We ran rev-vdW-DF2 on r2SCAN+rVV10 geometries on the reaction Ge-Se + HF → Ge-F + H-Se of one molecule with one Ge-Se bond in amorphous GeSe (at one 2.4 Å bond picked for a low product, with the attacked Ge bonded to 4 Se, and the leaving Se to 2 Ge at an angle of 94° to the bond) (remark: barely checked against measurements; a learned potential made the glass; other bonds change too; probably about 0.2 eV too low, to judge by coupled cluster on molecules) and found that its energy of the transition state with respect to the separated reactants (free molecule and glass) is 0.67 eV and its activation energy relative to the molecule's lowest-energy state next to the bond is 0.81 eV.
When the reaction O-W(NtBu)2(NMe2)* + OH → O-W(NtBu)2(OH)* + NMe2 (ligand's substitution by a radical; following O-H* + W(NtBu)2(NMe2)2 → O-W(NtBu)2(NMe2)* + HNMe2; the grafted W is bonded to one O of the surface) on alpha-cristobalite SiO2 (101) surface, single silanol coverage 4.9 /nm² (1.63 nm² supercell) is calculated with RPBE//r2SCAN+rVV10 (remark: not checked against measurements; depends on whether the radical takes a hydrogen bond), the transition state energy with respect to the isolated reactants is -0.92 eV and the reverse activation barrier measured from the adsorbed final state is 0.63 eV.
We ran r2SCAN on r2SCAN+rVV10 geometries on the reaction Ge-S + H2S → Ge-SH + H-S of one molecule with one Ge-S bond in amorphous-phase GeS2 (scission of a representative 2.22 Å bond, with 4 S around the attacked germanium and 2 Ge subtending 106° at the leaving sulfur) (remark: barely checked against measurements; a learned potential made the glass; probably about 0.2 eV too low, to judge by coupled cluster on molecules) and found that its energy of the transition state with respect to the separated reactants (free molecule and glass) is 1.32 eV and its activation energy relative to the molecule's lowest-energy state next to the bond is 1.43 eV.
We ran PBE0-D3(BJ) on r2SCAN+rVV10 geometries on the reaction Al-O + H2O → Al-OH + H-O of one molecule with one Al-O bond in amorphous-phase LaAlO3 (single representative site, bond length 1.75 Å, nearest neighbors 4 O for the attacked Al and 2 Al and 2 La for the leaving O, whose other bonds lie at 85°, 121° and 126° to the breaking bond) (remark: barely checked against measurements; a learned potential made the glass; other bonds change too; probably about 0.2 eV too low, to judge by coupled cluster on molecules; the search is unsure in glasses with a metal) and found that its energy of the transition state with respect to the separated reactants (free molecule and glass) is 1.12 eV.
We ran r2SCAN+rVV10 on the reaction Si-O + HF → Si-F + H-O of one molecule with one Si-O bond in amorphous-phase La2Si2O7 (for one 1.61 Å Si–O bond chosen for a low-energy transition state, attacked Si bonded to 4 O, leaving O bonded to 1 Si and 2 La at 121° and 125° to that bond) (remark: barely checked against measurements; a learned potential made the glass; other bonds change too; probably about 0.2 eV too low, to judge by coupled cluster on molecules; the search is unsure in glasses with a metal; the attacked bond doesn't fully break) and found that its energy of the transition state with respect to the separated reactants (free molecule and glass) is -0.63 eV.
When the reaction B-N + CH3OH → B-OCH3 + H-N of one molecule with one B-N bond in a-SiBCN (8 at.% H, Si28B24N54C8H10 supercell) (representative site, bond length 1.43 Å, first shell of attacked B: 2 N + 1 C, first shell of leaving N: 2 B + 1 Si at 107° and 120° to the bond) is calculated with r2SCAN on r2SCAN+rVV10 geometries (remark: barely checked against measurements; the glass is a bond-switching model; other bonds change too; this glass's gap and easiest reactions may be those of defects; probably about 0.2 eV too low, to judge by coupled cluster on molecules; the highest of 2 saddles; the H passes by way of another atom; the attacked bond doesn't fully break), the energy of the transition state with respect to the separated reactants (free molecule and glass) is 1.35 eV and the activation energy relative to the molecule's lowest-energy state next to the bond is 1.89 eV.
When the reaction Si-Si + HCl → Si-Cl + H-Si of one molecule with one Si-Si bond in hydrogenated amorphous silicon, with 10% H (modelled as H12Si108) (at one 2.29 Å bond picked as typical, with the attacked Si bonded to 1 H and 3 Si, and the leaving Si to 4 Si at angles of 103°, 113° and 123° to the bond) is calculated with r2SCAN+rVV10 (remark: barely checked against measurements; a learned potential made the glass; some cells of the glass have a lower form; probably about 0.2 eV too low, to judge by coupled cluster on molecules; the attacked bond doesn't fully break), the energy of the transition state with respect to the separated reactants (free molecule and glass) is 1.08 eV.
We ran rev-vdW-DF2 on r2SCAN+rVV10 geometries on the reaction Si-O + NH3 → Si-NH2 + H-O of one molecule with one Si-O bond in amorphous-phase TiSi2O6 (3 typical bonds, averaged) (remark: barely checked against measurements; a learned potential made the glass; probably about 0.2 eV too low, to judge by coupled cluster on molecules; the search is unsure in glasses with a metal; at some sites the attacked bond doesn't fully break; at some sites it includes a lasting rearrangement of the glass) and found that its energy of the transition state with respect to the separated reactants (free molecule and glass) is 1.72 eV.
We ran r2SCAN+rVV10 on the reaction Si-O + CH3OH → Si-OCH3 + H-O of one molecule with one Si-O bond in organosilicate glass (SiCOH) with CH2 as a quarter of its bridges (modelled as Si32C16O48H32) (at one 1.62 Å bond picked as typical, with the attacked Si bonded to 3 O and 1 C, and the leaving O to 2 Si at an angle of 133° to the bond) (remark: barely checked against measurements; the glass is a bond-switching model; probably about 0.2 eV too low, to judge by coupled cluster on molecules; the highest of 2 saddles) and found that its energy of the transition state with respect to the separated reactants (free molecule and glass) is 1.87 eV and its activation energy relative to the molecule's lowest-energy state next to the bond is 2.57 eV.
When the reaction Zn-O + H2 → Zn-H + H-O of one molecule with one Zn-O bond in amorphous InGaZnO4 (at one 1.99 Å bond picked for a low product, with the attacked Zn bonded to 4 O, and the leaving O to 1 Ga, 1 Zn and 1 In at angles of 100° and 116° to the bond) is calculated with rev-vdW-DF2 on r2SCAN+rVV10 geometries (remark: barely checked against measurements; a learned potential made the glass; other bonds change too; probably about 0.2 eV too low, to judge by coupled cluster on molecules; the search is unsure in glasses with a metal; reducing the cations instead may be far more favourable; includes a lasting rearrangement of the glass), the energy of the transition state with respect to the separated reactants (free molecule and glass) is 1.33 eV.
When the etch step (*Ge)2(*GeI)GeI + I(g) → (*Ge)2GeI2 + *GeI• (I• breaking the Ge-Ge dimer bond) on (2×1) Ge(100) with I on every dimer atom, one each (1.28 nm² supercell) is calculated with RPBE//r2SCAN+rVV10 (remark: r2SCAN+rVV10 missed its lab check on barriers; a barrierless path may exist; its electronic state is in doubt; semilocal DFT tends to lower or remove radicals' barriers; without the halogen atom's spin-orbit coupling), the TS energy relative to separated reactants is 0.30 eV.
When the reaction Nb-O + H2 → Nb-H + H-O of one molecule with one Nb-O bond in amorphous-phase Nb2O5 (lowest among the bonds of this kind examined) is calculated with rev-vdW-DF2 on r2SCAN+rVV10 geometries (remark: barely checked against measurements; a learned potential made the glass; probably about 0.2 eV too low, to judge by coupled cluster on molecules; the search is unsure in glasses with a metal; reducing the cations instead may be far more favourable; the attacked bond doesn't fully break), the energy of the transition state with respect to the separated reactants (free molecule and glass) is 0.69 eV.
We ran r2SCAN on r2SCAN+rVV10 geometries on the reaction As-Se + HF → As-F + H-Se of one molecule with one As-Se bond in amorphous As2Se3 (lowest found in a search over such bonds) (remark: barely checked against measurements; a learned potential made the glass; probably about 0.2 eV too low, to judge by coupled cluster on molecules) and found that its energy of the transition state with respect to the separated reactants (free molecule and glass) is 0.63 eV.
We ran r2SCAN+rVV10 on the reaction Si-H + HBr → Si-Br + H2 of one molecule with one Si-H bond in non-crystalline SiC hydrogenated to 42 at.% H (cell formula Si40C44H60) (r(Si–H) = 1.49 Å, one bond selected for low E_TS, attacked Si CN = 1 (H) + 3 (C), leaving H CN = 1 (Si)) (remark: barely checked against measurements; the glass is a bond-switching model; probably about 0.2 eV too low, to judge by coupled cluster on molecules) and found that its energy of the transition state with respect to the separated reactants (free molecule and glass) is 0.61 eV and its activation energy relative to the molecule's lowest-energy state next to the bond is 0.62 eV.
We ran RPBE//r2SCAN+rVV10 on the reaction O-H* + Hf(NEtMe)4 → O-Hf(NEtMe)3* + HNEtMe (first ligand exchange) on monoclinic HfO2(-111) hydroxylated to 2.3 terminal OH/nm² and 2.3 bridging OH/nm², with 2.3 H2O/nm² (cell area 1.31 nm²) (remark: r2SCAN+rVV10 missed its lab check on barriers) and found that its E_TS relative to the separated reactants is 1.27 eV and its E(TS) − E(adsorbed products) is 0.22 eV.
We ran r2SCAN+rVV10 on the etch step (*Si)2(*SiH)Si(NH2) + HBr(g) → (*Si)2SiBr(NH2) + *SiH2 (HBr breaking the Si-Si dimer bond) on dimerized Si(100)-(2×1) with one NH2 at the same end of every dimer in the row and one H at the opposite end (cell area 1.18 nm²) (remark: this method missed its lab check on barriers; a higher saddle may lie on the way) and found that its barrier height relative to the separated reactants is 0.35 eV and its back-reaction barrier is 1.44 eV.
We ran r2SCAN+rVV10 on the reaction Ge-Se + H2S → Ge-SH + H-Se of one molecule with one Ge-Se bond in amorphous GeSe2 (mean over 3 typical bonds) (remark: barely checked against measurements; a learned potential made the glass; probably about 0.2 eV too low, to judge by coupled cluster on molecules; at some sites it includes a lasting rearrangement of the glass) and found that its energy of the transition state with respect to the separated reactants (free molecule and glass) is 1.19 eV.
We ran rev-vdW-DF2 on r2SCAN+rVV10 geometries on the reaction Ti-O + CH3OH → Ti-OCH3 + H-O of one molecule with one Ti-O bond in amorphous-phase TiO2 (3 typical bonds, averaged) (remark: barely checked against measurements; a learned potential made the glass; probably about 0.2 eV too low, to judge by coupled cluster on molecules; the search is unsure in glasses with a metal; at some sites the attacked bond doesn't fully break; at some sites a higher saddle may lie on the way) and found that its energy of the transition state with respect to the separated reactants (free molecule and glass) is 3.80 eV.
When the reaction Si-O + CH3OH → Si-OCH3 + H-O of one molecule with one Si-O bond in amorphous SiOC (9 at.% C, no H, modeled as Si42C10O64) (3 typical bonds, averaged) is calculated with rev-vdW-DF2 on r2SCAN+rVV10 geometries (remark: barely checked against measurements; the glass is a bond-switching model; probably about 0.2 eV too low, to judge by coupled cluster on molecules), the energy of the transition state with respect to the separated reactants (free molecule and glass) is 1.72 eV.
We ran r2SCAN on r2SCAN+rVV10 geometries on the reaction Si-C + H2S → Si-SH + H-C of one molecule with one Si-C bond in a-SiOCN (11 at.% H, Si40O40N18C10H14 supercell) (3 typical bonds, averaged) (remark: barely checked against measurements; the glass is a bond-switching model; probably about 0.2 eV too low, to judge by coupled cluster on molecules; many such bonds gave no path) and found that its energy of the transition state with respect to the separated reactants (free molecule and glass) is 2.82 eV and its activation energy relative to the molecule's lowest-energy state next to the bond is 2.69 eV.
We ran r2SCAN+rVV10 on the reaction Hf-N + H2 → Hf-H + H-N of one molecule with one Hf-N bond in amorphous-phase Hf2Si2O5N2 (scission of one typical 2.22 Å bond, first shell of attacked Hf: 3 O + 4 N, of departing N: 4 Hf, Hf–N–Hf angles involving this bond 94°, 112° and 113°) (remark: barely checked against measurements; a learned potential made the glass; other bonds change too; probably about 0.2 eV too low, to judge by coupled cluster on molecules; the search is unsure in glasses with a metal; the attacked bond doesn't fully break; includes a lasting rearrangement of the glass) and found that its energy of the transition state with respect to the separated reactants (free molecule and glass) is 1.66 eV.
We ran r2SCAN+rVV10 on the reaction O-H* + Mn(EtCp)2 → O-Mn(EtCp)* + EtCpH (first ligand exchange) on hydroxylated α-Al2O3(0001), with 15.3 bridging OH per nm² (1.37 nm² cell) (remark: this method missed its lab check on barriers; crowded by its periodic images; the gas's spin state is unsure) and found that its transition state energy with respect to the isolated reactants is -0.51 eV.
When the reaction Si-O + HCl → Si-Cl + H-O of one molecule with one Si-O bond in amorphous-phase Si4O5N2 (3 typical bonds, averaged) is calculated with r2SCAN+rVV10 (remark: barely checked against measurements; a learned potential made the glass; probably about 0.2 eV too low, to judge by coupled cluster on molecules; many such bonds gave no path; at some sites the attacked bond doesn't fully break; at some sites a higher saddle may lie on the way), the energy of the transition state with respect to the separated reactants (free molecule and glass) is 1.66 eV and the activation energy relative to the molecule's lowest-energy state next to the bond is 1.25 eV.
We ran r2SCAN+rVV10 on the reaction CoCp(CO)2 → Co(C5H5)(CO)* + CO* (dissociative adsorption) on bare Ti(0001) surface (1.19 nm² supercell) (remark: this method missed its lab check on barriers; r2SCAN+rVV10's magnetism here may be an artefact) and found that its transition state energy with respect to the isolated reactants is -6.59 eV and its reverse barrier height E_b,rev is 0.10 eV.
We ran r2SCAN on r2SCAN+rVV10 geometries on the reaction Si-O + NH3 → Si-NH2 + H-O of one molecule with one Si-O bond in amorphous-phase ZrSiO4 (at one 1.68 Å bond selected for low product energy, attacked Si coordinated by 4 O, leaving O by 1 Si and 2 Zr, its other bonds at 101° and 129° to the breaking bond) (remark: barely checked against measurements; a learned potential made the glass; other bonds change too; probably about 0.2 eV too low, to judge by coupled cluster on molecules; the search is unsure in glasses with a metal) and found that its energy of the transition state with respect to the separated reactants (free molecule and glass) is 1.70 eV.
We ran PBE0-D3(BJ) on r2SCAN+rVV10 geometries on the reaction Si-O + H2S → Si-SH + H-O of one molecule with one Si-O bond in fluorinated silicate glass (SiOF) containing 7 at.% F (Si36F8O68 cell) (lowest among the bonds of this kind examined) (remark: barely checked against measurements; the glass is a bond-switching model; probably about 0.2 eV too low, to judge by coupled cluster on molecules) and found that its energy of the transition state with respect to the separated reactants (free molecule and glass) is 1.25 eV.
When the reaction Si-O + HBr → Si-Br + H-O of one molecule with one Si-O bond in a-SiO_x with x = 1.75 (simulation cell: Si40O70) (3 typical bonds, averaged) is calculated with r2SCAN on r2SCAN+rVV10 geometries (remark: barely checked against measurements; the glass is a bond-switching model; probably about 0.2 eV too low, to judge by coupled cluster on molecules; at some sites the attacked bond doesn't fully break; at some sites a higher saddle may lie on the way), the energy of the transition state with respect to the separated reactants (free molecule and glass) is 1.91 eV and the activation energy relative to the molecule's lowest-energy state next to the bond is 1.41 eV.
We ran HSE06-D3(BJ)//r2SCAN+rVV10 on the ligand transfer F* + B(OCH3)3 → OCH3* + BF(OCH3)2, which hands OCH3 to a top Zn atom (originally bonded to 4 F and 1 O) on fluorinated wurtzite ZnO(10-10), with 11.9 F per nm² (1.34 nm² cell) (remark: r2SCAN+rVV10 missed its lab check on barriers; a higher saddle may lie on the way; a lower path may exist; the saddle covers only a later part of the step; the surface is metastable, as it has a lower form) and found that its TS energy relative to separated reactants is -0.36 eV.
We ran rev-vdW-DF2 on r2SCAN+rVV10 geometries on the reaction Si-CH3 + CH3OH → Si-OCH3 + CH4 of one molecule with one Si-CH3 bond in organosilicate glass (SiCOH) with CH3/Si = 1/3 (Si30C10O55H30 model) (typical bond of 1.83 Å, Si under attack with bonds to O at 1.61, 1.62, 1.64 Å and to C at 1.83 Å, leaving C bonded to 3 H and 1 Si, making 110°, 111° and 112° with the bond) (remark: barely checked against measurements; the glass is a bond-switching model; probably about 0.2 eV too low, to judge by coupled cluster on molecules) and found that its energy of the transition state with respect to the separated reactants (free molecule and glass) is 1.50 eV and its activation energy relative to the molecule's lowest-energy state next to the bond is 1.59 eV.
When the etch step (*N)SiF3 + Cl(g) → *N• + SiClF3(g) (Cl• breaking the last Si-N back bond, from the Si side; once the site has reacted with 2 HF) on β-Si3N4(0001) with F and NH coverages of 6.0 and 6.0 nm⁻², respectively (1.50 nm² supercell) is calculated with rev-vdW-DF2//r2SCAN+rVV10 (remark: r2SCAN+rVV10 missed its lab check on barriers; semilocal DFT tends to lower or remove radicals' barriers; without the halogen atom's spin-orbit coupling), the TS energy relative to separated reactants is -0.11 eV.
When the reaction Si-O + HCl → Si-Cl + H-O of one molecule with one Si-O bond in amorphous-phase Al2SiO5 (lowest among the bonds of this kind examined) is calculated with r2SCAN+rVV10 (remark: barely checked against measurements; a learned potential made the glass; probably about 0.2 eV too low, to judge by coupled cluster on molecules; the search is unsure in glasses with a metal; the molecule may have easier ways to react; the attacked bond doesn't fully break; includes a lasting rearrangement of the glass), the energy of the transition state with respect to the separated reactants (free molecule and glass) is 0.87 eV.
When the reaction Ge-O + CH3OH → Ge-OCH3 + H-O of one molecule with one Ge-O bond in amorphous GeO2 (at one 1.76 Å bond picked as typical, with the attacked Ge bonded to 4 O, and the leaving O to 2 Ge at an angle of 116° to the bond) is calculated with PBE0-D3(BJ) on r2SCAN+rVV10 geometries (remark: barely checked against measurements; a learned potential made the glass; probably about 0.2 eV too low, to judge by coupled cluster on molecules; the highest of 2 saddles; a higher saddle may lie on the way), the energy of the transition state with respect to the separated reactants (free molecule and glass) is 1.10 eV and the activation energy relative to the molecule's lowest-energy state next to the bond is 0.94 eV.